Compound, System, Theory, Remark, Result
amorphous HfO₂ with 6.7 OH/nm², "reaction O-[C3H9Si]* + Hf(OiPr)4 → O-Hf(OiPr)3* + [C3H9Si]OiPr (Hf(OiPr)4 = tetraisopropoxohafnium) at a full inhibitor layer of (dimethylamino)trimethylsilane (bound by SiMe3(NMe2) + H* → SiC3H9* + C2H7N; 2.5 per nm²), less one molecule per cell,, surface cell area 1.19 nm², p = 10 Pa", transition-state theory on rev-vdW-DF2//r2SCAN+rVV10, not checked against measurements; an upper limit; one patch of a glass that a learned potential made; with estimated vibrations, lg of the reactive collision probability at the surface at 250 °C 0.0
"rutile SnO₂(110), hydroxylated (terminal OH: 4.7 nm⁻², bridging OH: 4.7 nm⁻²)", "reaction O-H* + Hf(NMe2)4 → O-Hf(NMe2)3* + HNMe2 (Hf(NMe2)4 = tetrakis(dimethylamido)hafnium), surface cell area 1.29 nm², p = 10 Pa", transition-state theory on r2SCAN+rVV10, "this method missed its lab check on sticking probabilities; a lower, reacted state exists; an upper limit; no saddle was found; sensitive to the slab's thickness", lg of the reactive collision probability at the surface at 250 °C 0.0
clean TiN(100) surface, "reaction [C5H7O2]* + Mo(C6H6)2 → [C5H7O2]Mo(C6H6)* + C6H6 at a full inhibitor layer of acetylacetone (enol) (bound by Hacac → C5H7O2* + ½ H2; 3.4 per nm²), less one molecule per cell,, surface cell area 1.78 nm², p = 10 Pa", transition-state theory on optB88-vdW//r2SCAN+rVV10, not checked against measurements; a structure isn't fully relaxed; the top may be a constrained point on the way into the layer; with estimated vibrations, lg of the reactive collision probability at the surface at 250 °C -9.8
"SiO₂ (amorphous, 4.1 surface F per nm²)", "reaction Ru(PhEt)(Et-chd) → Ru(PhEt)* + Et-chd (Ru(PhEt)(Et-chd) = (1-ethyl-1,4-cyclohexadiene)(ethylbenzene)ruthenium), surface cell area 1.45 nm², p = 10 Pa", transition-state theory on optB88-vdW//r2SCAN+rVV10, r2SCAN+rVV10 missed its lab check on sticking probabilities; a higher saddle may lie on the way; a lower path may exist; a structure isn't fully relaxed; an unconfirmed saddle; an upper limit; one patch of a glass that a learned potential made; the slab has a lower form, lg of the reactive collision probability at the surface at 250 °C -24.1
bare Mo(110), "reaction AlCl3 → AlCl* + Cl* + Cl*, 1.12 nm² cell, gas at 10 Pa", transition-state theory on optB88-vdW//r2SCAN+rVV10, r2SCAN+rVV10 missed its lab check on sticking probabilities; an upper limit; no saddle was found, lg of the reactive collision probability at the surface at 250 °C 0.0
W(110) (clean surface), "reaction Hf(MeCp)2Me2 → C14H19Hf* + H* (by C-H scission; Hf(MeCp)2Me2 = dimethylbis(methylcyclopentadienyl)hafnium) at a full inhibitor layer of acetic acid (bound by AcOH → C2H3O2* + ½ H2; 7.4 per nm²), less one molecule per cell,, surface cell area 1.48 nm², p = 10 Pa", transition-state theory on optB88-vdW//r2SCAN+rVV10, not checked against measurements; with estimated vibrations, lg of the reactive collision probability at the surface at 250 °C -24.3
amorphous MoO3 with 4.1 OH per nm² (a model of molybdenum's native oxide), "reaction O-[C6H11]* + Hf(NMe2)4 → O-Hf(NMe2)3* + [C6H11]NMe2 (Hf(NMe2)4 = tetrakis(dimethylamido)hafnium) at a full inhibitor layer of 3-hexyne (bound by hexyne + H* → C6H11*; 2.7 per nm²), 1.46 nm² cell, gas at 10 Pa", transition-state theory on r2SCAN+rVV10, "not checked against measurements; a higher saddle may lie on the way; a structure isn't fully relaxed; from a constrained structure, not a true saddle; its electronic state is in doubt; one patch of a glass that a learned potential made; other bonds change too; the true top may be higher; with estimated vibrations", lg of the reactive collision probability at the surface at 250 °C 0.0
"NiSi(010) without adsorbates, in the Pnma convention that takes b as the shortest axis", "reaction [C4H9S]* + MoCl5 → Cl* + [C4H9S]MoCl4 at a full inhibitor layer of butanethiol (bound by BuSH → C4H9S* + H*; 4.4 per nm²), surface cell area 1.13 nm², p = 10 Pa", transition-state theory on optB88-vdW//r2SCAN+rVV10, "not checked against measurements; each molecule is taken to wait as the bound ion; from a constrained structure, not a true saddle; the products lie above the transition state; the slab has a lower form; with estimated vibrations", lg of the reactive collision probability at the surface at 400 °C -3.9
"amorphous Si₃N₄ film surface with NH₂ and NH site densities of 4.3 and 4.3 nm⁻², respectively", "reaction [C5H7O2]* + Ru(cymene)(chd) → [C5H7O2]Ru(cymene)* + chd (Ru(cymene)(chd) = (1,3-cyclohexadiene)(p-cymene)ruthenium) at a full inhibitor layer of acetylacetone (enol) (bound by Hacac + NH2* → C5H7O2* + NH3; 3.4 per nm²), surface cell area 1.16 nm², p = 10 Pa", transition-state theory on HSE06-D3(BJ)//r2SCAN+rVV10, not checked against measurements; its edge-sharing tetrahedra may be unusually reactive; no saddle was found; one patch of a glass that a learned potential made; the products lie above the transition state; the slab has a lower form; with estimated vibrations, lg of the reactive collision probability at the surface at 250 °C -24.8
Ru(0001) (clean surface), "reaction MoOCl4 → MoOCl3* + Cl*, surface cell area 1.01 nm², p = 10 Pa", transition-state theory on rev-vdW-DF2//r2SCAN+rVV10, "this method missed its lab check on sticking probabilities; a lower, reacted state exists; an upper limit; no saddle was found", lg of the reactive collision probability at the surface at 250 °C 0.0
amorphous Al₂O₃ with 7.2 OH/nm², "reaction O-H* + SiMe2Cl2 → O-SiMe2Cl* + HCl (SiMe2Cl2 = dichlorodimethylsilane), surface cell area 1.11 nm², p = 10 Pa", transition-state theory on rev-vdW-DF2//r2SCAN+rVV10, "this method missed its lab check on sticking probabilities; a lower path may exist; an adduct forms first, over the path's highest saddle; one patch of a glass that a learned potential made; the slab has a lower form", lg of the reactive collision probability at the surface at 250 °C -4.9
OH-terminated 4H-SiC(0001) (one OH per surface Si atom), "reaction Ru(PhEt)(Et-chd) → Ru(PhEt)* + Et-chd (with further changes of bonds; Ru(PhEt)(Et-chd) = (1-ethyl-1,4-cyclohexadiene)(ethylbenzene)ruthenium), surface cell area 0.98 nm², p = 10 Pa", transition-state theory on rev-vdW-DF2//r2SCAN+rVV10, "this method missed its lab check on sticking probabilities; a lower path may exist; from a constrained structure, not a true saddle; on the hexagonally stacked one of this polytype's two terraces; with estimated vibrations", lg of the reactive collision probability at the surface at 250 °C -25.4